Calculations on the (001) surface of CaFe5O7 [Cmcm] (ending in O over Fe, from the bulk band edges) with HSE yield an E_vac − E_CBM of 3.53 eV.
With r²SCAN, we obtain for a neutral vacant Ca site in CaPd₂Ag₁₀ [Fmmm, orthorhombic] (Ca-rich) an unrelaxed E_form of 3.20 eV and a change in total magnetization of 0.0 Bohr magnetons.
With r²SCAN, we obtain for N diffusing interstitially in germanium dioxide [P4₂/mnm, tetragonal] (rutile, +1 charge state) a 3D migration energy barrier Em of 0.93 eV.
Calculations on the (01-11) surface of BaCa2MgSi2O8 [P-3] (ending in half a plane of BaCa2 over O) with r²SCAN yield a surface energy γ of 1.13 J/m^2.
With r2SCAN+rVV10 with HSE06 band edges, we obtain for F on Se's site in AgCuGa2Te2Se2 [C2] a (+1/-1) CTL above the VBM of 0.72 eV and a (+1/-1) CTL below the CBM of 0.47 eV.
Calculations on Cr replacing Zn in ordered Cd₀.₂₅Zn₀.₇₅Se [Amm2, orthorhombic] (4e (0.5, 0.25, 0.25)) with r2SCAN+rVV10 with HSE06 band edges yield an emission FWHM at 300 K for electron capture in charge state +1 of 0.29 eV.
Calculations on Ca on Y's site next to a vacancy of O in cubic Y2O3 [Ia-3] with PBE0 yield a (+1/0) CTL above the VBM of 3.85 eV and a (0/-1) CTL above the VBM of 5.00 eV.
Calculations on Li vacancy in KLi4NbO5 [P-1] (site 2i at 0.16 -0.0 0.38, in the growth that favours it most) with r2SCAN with HSE06 band edges (remark: further charges may be stable) yield an energy of defect formation with the Fermi level at the gap centre of 0.04 eV.
With r2SCAN+rVV10, we obtain for the (001) surface of BaLaBi2S6 [P21/c] (ending in Bi (out of BiS) over S, S (out of BiS), Ba, S, LaS, S, Bi, S, S, Bi, S, LaS, S, Ba and BiS) a surface energy γ of 0.83 J/m^2.
With r2SCAN with HSE06 band edges, we obtain for a vacant B site in MgSi₂B₁₂ [Pnma, orthorhombic] (4c site (0.35, 0.25, 0.35)) an unpaired electron count at charge +1 of 0.00, an unpaired electron count at charge 0 of 1, an unpaired electron count at charge -1 of 2 and an unpaired electron count at charge -2 of 1.
With r2SCAN+rVV10, we obtain for GaNH₂ [P3m1, trigonal] a NN N–H separation of 1.02 Å and a NN Ga–H separation of 1.57 Å.
With r²SCAN, we obtain for the (100) face of Sr₁₃Al₆Si₈O [C2/m, monoclinic] (2 Sr termination above Sr) a surface energy γ of 0.45 J/m^2.
With r2SCAN with HSE06 band edges, we obtain for a vacant S site in zinc-blende beryllium sulfide an unpaired electron count at charge +2 of 0.00, an unpaired electron count at charge +1 of 1 and an unpaired electron count at charge 0 of 0.00.
With r2SCAN+rVV10, we obtain for the (201) face of orthorhombic antimony trisulfide (2 Sb termination above 2 S, 2 S, S (out of SbS), Sb (out of SbS), Sb, half a layer of S and 2 S, from the bulk band edges) an E_vac − E_CBM of 4.30 eV.
Calculations on a complex of Cu at an interstitial site and Zr replacing Si in α-quartz silica [P3₂21, trigonal] with PBE0 (remark: the host may rearrange around Zr_Si–Cu_i(-1)) yield a (+1/-1) CTL above the VBM of 5.96 eV.
Calculations on the (100) face of BaFe₂(P₂O₇)₂ [P1̄, triclinic] (O termination above half a layer of Ba and P, from the bulk band edges) with HSE yield a valence band maximum below the vacuum level of 8.87 eV.